Computed values

* gas-phase oxidative addition of SiH2Cl2 to IrCl(CO)2 to form Ir(SiH2Cl)Cl2(CO)2: ωB97X-D3(BJ) Hirshfeld partial charge on the Ir atom of the first reactant 0.11 e, length of the reacting Si–Cl bond in the second reactant 2.04 angstrom, MBO of the reacting Si–Cl bond in reactant 2 1.18, net atomic charge of Si in the second reactant from Hirshfeld analysis 0.35 e
* gas-phase oxidative addition Ir(hfac)(CO)2 + H2 → IrH2(hfac)(CO)2, hfac: hexafluoroacetylacetonate: ωB97X-D3(BJ) Hirshfeld partial charge on the Ir atom of the first reactant 0.10 e, d(H–H) of the reacting bond in the second reactant 0.76 angstrom, order of the reacting hydrogen-hydrogen bond in the second reactant from Mayer analysis 1.00
* gas-phase oxidative addition of SiH4 to Ir(Me-amd)(CO)2 to give IrH(Me-amd)(SiH3)(CO)2, Me-amd: N,N'-dimethylacetamidinate: ωB97X-D3(BJ) Hirshfeld partial charge on the Ir atom of the first reactant 0.06 e, length of the reacting Si–H bond in the second reactant 1.48 angstrom, MBO of the reacting Si–H bond in reactant 2 0.96, net atomic charge of Si in the second reactant from Hirshfeld analysis 0.29 e
* gas-phase oxidative addition Ir(C2H4)Cp + CH3CH2I → Ir(C2H4)(C2H5)CpI: ωB97X-D3(BJ) Hirshfeld partial charge on the Ir atom of the first reactant 0.16 e, length of the reacting C–I bond in the second reactant 2.13 angstrom, MBO of the reacting C–I bond in reactant 2 1.03, partial atomic charge (Hirshfeld) on the reacting carbon of the second reactant -0.08 e
* conversion of Ir(acac)(CO) to IrH(acac)(OH)(CO) by vapor-phase oxidative addition of H2O, acac: acetylacetonate: ωB97X-D3(BJ) Hirshfeld partial charge on the Ir atom of the first reactant 0.11 e, length of the reacting O–H bond in the second reactant 0.96 angstrom, MBO of the reacting O–H bond in reactant 2 1.00, net atomic charge of O in the second reactant from Hirshfeld analysis -0.33 e
* gas-phase oxidative addition Ir(MeCp) + SiH4 → IrH(MeCp)(SiH3): ωB97X-D3(BJ) Hirshfeld partial charge on the Ir atom of the first reactant 0.03 e, length of the reacting Si–H bond in the second reactant 1.48 angstrom, MBO of the reacting Si–H bond in reactant 2 0.96, net atomic charge of Si in the second reactant from Hirshfeld analysis 0.29 e
* gas-phase oxidative addition Ir(acac)(cod) + H2O → IrH(acac)(cod)(OH), acac: acetylacetonate, cod: 1,5-cyclooctadiene: ωB97X-D3(BJ) Hirshfeld partial charge on the Ir atom of the first reactant 0.20 e, length of the reacting O–H bond in the second reactant 0.96 angstrom, MBO of the reacting O–H bond in reactant 2 1.00, net atomic charge of O in the second reactant from Hirshfeld analysis -0.33 e
* the gas-phase oxidative addition Ir(acac)(CO) + SiH2Cl2 → Ir(SiH2Cl)(acac)Cl(CO), acac: acetylacetonate: ωB97X-D3(BJ) Hirshfeld partial charge on the Ir atom of the first reactant 0.11 e, length of the reacting Si–Cl bond in the second reactant 2.04 angstrom, MBO of the reacting Si–Cl bond in reactant 2 1.18, net atomic charge of Si in the second reactant from Hirshfeld analysis 0.35 e
* gas-phase oxidative addition of H2 to Ir(acac) to form IrH2(acac), acac: acetylacetonate: ωB97X-D3(BJ) Hirshfeld partial charge on the Ir atom of the first reactant 0.05 e, d(H–H) of the reacting bond in the second reactant 0.76 angstrom, order of the reacting hydrogen-hydrogen bond in the second reactant from Mayer analysis 1.00
* the gas-phase oxidative addition Ir(Me-amd)(CO)2 + H2 → IrH2(Me-amd)(CO)2, Me-amd: N,N'-dimethylacetamidinate: ωB97X-D3(BJ) Hirshfeld partial charge on the Ir atom of the first reactant 0.06 e, d(H–H) of the reacting bond in the second reactant 0.76 angstrom, order of the reacting hydrogen-hydrogen bond in the second reactant from Mayer analysis 1.00
* conversion of Ir(acac)(CO)2 to IrH(acac)(CH3)(CO)2 by vapor-phase oxidative addition of CH4, acac: acetylacetonate: ωB97X-D3(BJ) Hirshfeld partial charge on the Ir atom of the first reactant 0.09 e, length of the reacting C–H bond in the second reactant 1.10 angstrom, MBO of the reacting C–H bond in reactant 2 1.00, net atomic charge of C in the second reactant from Hirshfeld analysis -0.17 e
* gas-phase oxidative addition Ir(MeCp) + SiH2Cl2 → IrH(SiHCl2)(MeCp): ωB97X-D3(BJ) Hirshfeld partial charge on the Ir atom of the first reactant 0.03 e, length of the reacting Si–H bond in the second reactant 1.47 angstrom, MBO of the reacting Si–H bond in reactant 2 0.94, net atomic charge of Si in the second reactant from Hirshfeld analysis 0.35 e
* the gas-phase oxidative addition IrCp(CO) + CH3OH → IrH(CH3O)Cp(CO): ωB97X-D3(BJ) Hirshfeld partial charge on the Ir atom of the first reactant 0.03 e, length of the reacting O–H bond in the second reactant 0.96 angstrom, MBO of the reacting O–H bond in reactant 2 0.98, net atomic charge of O in the second reactant from Hirshfeld analysis -0.26 e
* the gas-phase oxidative addition Ir(C2H4)Cp + HI → IrH(C2H4)CpI: ωB97X-D3(BJ) Hirshfeld partial charge on the Ir atom of the first reactant 0.16 e, length of the reacting I–H bond in the second reactant 1.61 angstrom, MBO of the reacting I–H bond in reactant 2 0.99, net atomic charge of I in the second reactant from Hirshfeld analysis -0.06 e
* gas-phase oxidative addition Ir(EtCp) + H2 → IrH2(EtCp): ωB97X-D3(BJ) Hirshfeld partial charge on the Ir atom of the first reactant 0.04 e, d(H–H) of the reacting bond in the second reactant 0.76 angstrom, order of the reacting hydrogen-hydrogen bond in the second reactant from Mayer analysis 1.00
* gas-phase oxidative addition Ir(acac)(cod) + HI → IrH(acac)(cod)I, acac: acetylacetonate, cod: 1,5-cyclooctadiene: ωB97X-D3(BJ) Hirshfeld partial charge on the Ir atom of the first reactant 0.20 e, length of the reacting I–H bond in the second reactant 1.61 angstrom, MBO of the reacting I–H bond in reactant 2 0.99, net atomic charge of I in the second reactant from Hirshfeld analysis -0.06 e